* rhombohedral SnBi2CoO6 (R3): r²SCAN largest single-site spin moment (m_max) 2.647 μB